* Cs2Pb2STe2 (C2/m), neutral Pb-on-S antisite, 28-atom cell, from the pure elements: HSE06 (remark: doubtful: it includes the strain energy of another functional's geometry) ΔEf 3.25 eV
* Ba2Al4Si3Ge (P-4m2, #115), neutral Si vacancy defect (5-fold site), 30-atom cell, from the pure elements: MS0 (remark: doubtful: it includes the strain energy of another functional's geometry) ΔEf 2.13 eV
* Ru2CuAl3 (P4/mmm), neutral O interstitial, 24-atom cell, from the pure elements: LDA (remark: doubtful: it includes the strain energy of another functional's geometry) ΔEf -2.82 eV
* CaMg2Cu2 (I4/mmm, #139), neutral Ca on the Cu site, 25-atom cell, from the pure elements: r2SCAN ΔEf 1.64 eV
* ScPt5P (P4/mmm, #123), neutral Pt on the Sc site, 28-atom cell, from the pure elements: BEEF-vdW ΔEf 4.85 eV
* Mg6CdZnO8 (C2/m), neutral O vacancy (site 3 of 4), 32-atom cell, from the pure elements: LDA (remark: doubtful: it includes the strain energy of another functional's geometry) ΔEf 4.62 eV
* CaSc2Zr3N6 (P-1, #2), neutral Zr vacancy defect (site 1 of 2), 36-atom cell, from the pure elements: r2SCAN ΔEf 5.60 eV
* Hf2V3Fe (R-3m, #166), neutral Hf vacancy defect, 24-atom cell, from the pure elements: SCAN (remark: doubtful: it includes the strain energy of another functional's geometry) ΔEf 5.19 eV
* NdFe4Al8 (I4/mmm, #139), neutral Al vacancy defect (14-fold site), 26-atom cell, from the pure elements: PET-OMat-S (machine-learned potential) ΔEf 2.11 eV
* LiBa2PtO6 (Fm-3m, #225), neutral Ba vacancy defect, 40-atom cell, from the pure elements: PBEsol ΔEf 8.98 eV
* Cs2PSe5 (P-1, #2), neutral Cs vacancy defect (8-fold site), 32-atom cell, from the pure elements: r2SCAN ΔEf 3.96 eV
* Ga3Al3AsSb5 (Pm, #6), neutral Ga vacancy defect (site 3 of 3), 24-atom cell, from the pure elements: PBEsol (remark: doubtful) ΔEf 2.01 eV
* BeHg3S4 (Cm), neutral S vacancy (site 4 of 4), 32-atom cell, from the pure elements: PET-OMat-S+D3(BJ) (machine-learned potential) ΔEf 0.93 eV
* WMo2S5Te (P3m1, #156), neutral W on the Te site, 36-atom cell, from the pure elements: LDA (remark: doubtful: it includes the strain energy of another functional's geometry) ΔEf 4.76 eV
* TiPtNi3Al5 (P1, #1), neutral Ni vacancy defect (next to 8 Al and 4 Ni), 30-atom cell, from the pure elements: PET-OMat-S (machine-learned potential) ΔEf 1.22 eV
* Zr4C2SbAs (P-6m2), neutral Zr vacancy (site 2 of 2), 32-atom cell, from the pure elements: SevenNet-0 (machine-learned potential) ΔEf 3.80 eV
* Mg14CuAl (P-6m2), neutral Mg vacancy (next to 12 Mg), 48-atom cell, from the pure elements: PBEsol (remark: doubtful) ΔEf 0.77 eV
* Ba2YAuO6 (Fm-3m, #225), neutral Y on the Au site, 40-atom cell, from the pure elements: PBEsol ΔEf -5.13 eV
* ZrRh2Cu (P4/mmm, #123), neutral Rh vacancy defect, 32-atom cell, from the pure elements: r2SCAN ΔEf 1.77 eV
* Hf3CrCo8 (R3m, #160), neutral Hf vacancy defect (next to 12 Co, 3 Cr and 1 Hf), 36-atom cell, from the pure elements: r2SCAN ΔEf 3.84 eV
* Y3HfNi8 (R3m), neutral Y vacancy (next to 12 Ni and 4 Y), 36-atom cell, from the pure elements: BEEF-vdW (remark: doubtful: it includes the strain energy of another functional's geometry) ΔEf -0.24 eV
* ordered Ge2.5Si2.5C (P3m1, #156), neutral Si on the C site (4-fold site), 36-atom cell, from the pure elements: MS-B86bl (remark: doubtful: it includes the strain energy of another functional's geometry) ΔEf -2.04 eV
* MgPb3S3Se (P1), neutral Mg vacancy, 32-atom cell, from the pure elements: r2SCAN+rVV10 ΔEf 4.19 eV
* Ga3Al3P4As2 (Cm), neutral P vacancy (site 2 of 4), 36-atom cell, from the pure elements: PET-OMat-S (machine-learned potential) ΔEf 3.68 eV